Simulation summary

crystal  space group  functional  pressure coefficient of the highest zone-center phonon frequency [cm⁻¹ per GPa]  mode Grüneisen parameter γi for the highest zone-centre optical mode  Raman pressure coefficient ∂ω/∂p (highest-frequency Raman line) [cm⁻¹ per GPa]  minimum Grüneisen parameter of zone-center modes above 50 cm⁻¹  bulk modulus from hydrostatic compression [GPa]  highest Γ-point phonon frequency without LO–TO splitting [cm⁻¹]
Mn3VNb2  R-3m, #166  r²SCAN  3.29  1.28  2.35  0.99  148  380